First-principles data

Ge-doped Σ5 (210)[001] symmetric tilt grain boundary of bcc Mo, substituting for Mo 2.4 Å from the boundary plane, one solute atom per 0.89 nm² by DFT (r2SCAN) (remark: this method missed its lab check) → energy of the segregated solute minus that of the solute on a substitutional site in bulk Mo -0.44 eV